Calculated properties

| Compound | Symmetry | Case | Method | Remark | Substitution energy [eV] |
|---|---|---|---|---|---|
| tetragonal ordered PtS0.5Se0.5 | P-4m2, No. 115 | Cl_S center, 1-in-8 replacement | vdW-DF2 | doubtful: it includes the strain energy of another functional's geometry | 0.75 |
| rhombohedral AlScLu2O6 | R3, No. 146 | Pb_Sc center, 1-in-4 replacement | PBEsol | - | 7.65 |
| chalcopyrite cadmium silicon arsenide | - | Ni_Si center, 1-in-10 replacement | PBEsol | - | 1.41 |
| SrCuSF | P4/nmm | Se substituting for F, 1 in 8 | SCAN+rVV10 | doubtful: it includes the strain energy of another functional's geometry | 7.54 |
| hexagonal Pb4Th5 | P63/mcm, No. 193 | Sn_Pb center (8-fold site), 1-in-16 replacement | SevenNet-l3i5 (machine-learned potential) | - | -0.62 |
| triclinic CuSc8C4 | P-1, No. 2 | Mg_Sc center (site 1 of 2), 1-in-16 replacement | GAM | - | 0.77 |
| MoFeRh14 | P4/mmm | Ag substituting for Rh (site 2 of 5), 1 in 28 | r2SCAN+rVV10 | - | 0.41 |
| Pt7Cu | Fm-3m | Au substituting for Pt (next to 12 Pt), 1 in 28 | r2SCAN+rVV10 | - | 0.54 |
| hexagonal gallium(II) sulfide | - | Ge_S center, 1-in-16 replacement | r2SCAN+D3(BJ)-ATM | - | 3.60 |
| L10 AuCu | P4/mmm | Ca substituting for Cu, 1 in 16 | PBEsol | - | -0.57 |
| NbS | P3m1 | Sn substituting for Nb, 1 in 18 | HSE06 | - | 3.90 |
| Mg2Pb2S3Se | Pm | Cl substituting for S (site 3 of 3), 1 in 12 | TM | - | 0.16 |
| TiN3Cl3 | P-1 | Te substituting for Cl (site 2 of 3), 1 in 12 | r2SCAN+rVV10 | - | 3.09 |
| CrAs2 | Pnn2 | Ge substituting for As, 1 in 24 | PET-OMat-S (machine-learned potential) | doubtful | 0.53 |
| CuBiSe2 | Pnma | Te substituting for Se (4-fold site), 1 in 16 | optB86b-vdW | doubtful: it includes the strain energy of another functional's geometry | 0.38 |
| cubic palladium silicide | Fm-3m, No. 225 | Ga_Si center, 1-in-8 replacement | PBEsol | - | 0.26 |